Sb(S) in 1T-platinum(IV) sulfide (P3̄m1) (5.56% Sb doping) was studied in r²SCAN+rVV10, where its calculated gap between filled and empty levels equals 0.000 eV.
As(S) in Ag₂HgSnS₂Se₂ (C2) (1 in every 8 substituted) was studied in HSE, where its calculated gap between filled and empty levels equals 0.000 eV.
Neutral V(P) (4-fold site) in AlBP₂ (Pmn2₁) (supercell size: 32 atoms) was studied in HISS, where its calculated gap between filled and empty levels equals 0.748 eV, its net spin moment of the cell equals 1 μB and its largest spin moment on one atom equals 0.316 μB.
Sb(Si) in orthorhombic bismuth metasilicate (Cmc2₁) (1 in every 4 substituted) was studied in evGW0@r²SCAN, where its calculated gap between filled and empty levels equals 1.774 eV.
Within HSE, neutral V(Ge) (site 8 of 9) in SnGe₉Si₆ (R3m) (supercell size: 48 atoms) is found to have a calculated gap between filled and empty levels of 0.000 eV.
Within HSE, P(Te) (site 5 of 5) in Zn₈Se₃Te₅ (P3m1) (1 in every 15 substituted) is found to have a calculated gap between filled and empty levels of 0.000 eV.
Bi(Mg) in MgVO₃ (Cmcm) (1 in every 6 substituted) was studied in r²SCAN, where its calculated gap between filled and empty levels equals 0.661 eV.
Within GGA-PBEsol, InSbTe2 (P4/mmm) is found to have a calculated gap between filled and empty levels of 0.000 eV.
Within r²SCAN, a neutral Sb vacancy (next to 4 Ga) in InGa3Sb4 (Pmm2) (32-atom cell) is found to have a calculated gap between filled and empty levels of 0.000 eV.
P(O) (site 5 of 6) in bismuth tetratitanate (P1̄) (1 in every 22 substituted) was studied in r²SCAN, where its calculated gap between filled and empty levels equals 0.477 eV.
Al(Si) (site 4 of 4) in HfSi₂C₃ (P3m1) (6.25% Al doping) was studied in HSE, where its calculated gap between filled and empty levels equals 0.000 eV.
Within r²SCAN+rVV10, Ti(W) in 2H-tungsten telluride (25% Ti doping) is found to have a calculated gap between filled and empty levels of 0.000 eV.
Within r²SCAN+rVV10, Sn(Ga) (site 1 of 2) in AgAuGa₂Se₄ (I4̄) (1 in every 10 substituted) is found to have a calculated gap between filled and empty levels of 0.000 eV.
Within DD-r²SCANH, Sb(Sn) in CaSnP₂O₈ (C2/m) (1 in every 4 substituted) is found to have a calculated gap between filled and empty levels of 3.126 eV, a net spin moment of the cell of 1 μB and a largest spin moment on one atom of 0.253 μB.
In substituting for Al (next to 1 N) in Ga2AlNP2 (P3m1) (16.7% In) was studied in WC, where its calculated gap between filled and empty levels equals 0.000 eV.
Sn(In) (site 7 of 7) in In₇GaP₆As₂ (P3m1) (1 in every 21 substituted) was studied in MS0, where its calculated gap between filled and empty levels equals 0.000 eV.
Neutral Pdᵢ in Hf₂ZrPd₄Si₄ (C2/m) (supercell size: 33 atoms) was studied in vdW-DF-cx, where its calculated gap between filled and empty levels equals 0.000 eV.
Si(Al) in SrAl₂P₂ (P6₃/mmc) (1 in every 12 substituted) was studied in HSE, where its calculated gap between filled and empty levels equals 0.000 eV.
Within DFT-LDA, K₂CdSn (Cmcm) is found to have a calculated gap between filled and empty levels of 0.019 eV.
Nb(Co) in B20 cobalt monosilicide (P2₁3) (1 in every 16 substituted) was studied in HSE, where its calculated gap between filled and empty levels equals 0.000 eV.
Within GGA-PBEsol, neutral V(Sb) (site 1 of 3) in In₂GaAl₃Sb₆ (P4̄m2) (supercell size: 24 atoms) is found to have a calculated gap between filled and empty levels of 0.000 eV.
Within DFT-LDA, TiOsRuSi (F4̄3m) is found to have a calculated gap between filled and empty levels of 0.000 eV.
Within DFT-LDA, Pd(Sn) in stannite Cu₂HgSnSe₄ (1 in every 5 substituted) is found to have a calculated gap between filled and empty levels of 0.000 eV.
Bi substituting for Mg in BaMgH4 (Cmcm) (1 in 8) was studied in HSE, where its calculated gap between filled and empty levels equals 0.882 eV, its net spin moment of the cell equals 1 μB and its largest spin moment on one atom equals 0.092 μB.
Within BEEF-vdW, a neutral Li interstitial in Ge5Si (R32) (48-atom cell) is found to have a calculated gap between filled and empty levels of 0.000 eV.
Within HSE, Ga substituting for Sn in HgSnSe (P3m1) (1 in 9) is found to have a calculated gap between filled and empty levels of 0.000 eV.
S(P) (site 2 of 6) in GaB₂P₃ (Cm) (1 in every 12 substituted) was studied in SOGGA, where its calculated gap between filled and empty levels equals 0.000 eV.
Ti₂MnF₉ (P3̄m1) was studied in HSE, where its calculated gap between filled and empty levels equals 0.000 eV and its largest spin moment on one atom equals 4.463 μB.
Ir(Cu) (site 2 of 2) in kesterite-type Cu₂ZnGeTe₄ (1 in every 8 substituted) was studied in r²SCAN+D3(BJ), where its calculated gap between filled and empty levels equals 0.000 eV.
Within GGA-PBEsol, Ni(Zn) (site 2 of 2) in CdZn₃O₄ (Pmm2) (1 in every 12 substituted) (remark: doubtful: the moment doesn't fit the electron count, so bands are partly filled on this k-mesh) is found to have a calculated gap between filled and empty levels of 0.000 eV.
Within DFT-LDA, Te(As) in In₄PAsSb₂ (Amm2) (1 in every 4 substituted) is found to have a calculated gap between filled and empty levels of 0.000 eV.
pyrite-type PdN2 (Pa-3) was studied in r²SCAN (remark: doubtful), where its calculated gap between filled and empty levels equals 0.032 eV.